Simulation summary

crystal & symmetry & method & magnetic moment [μB/atom] \\
\hline
MnGa2Al6 & #189 & r2SCAN meta-GGA & 0.30 \\
ZrTi2Bi & #131 & r2SCAN meta-GGA & 0.00 \\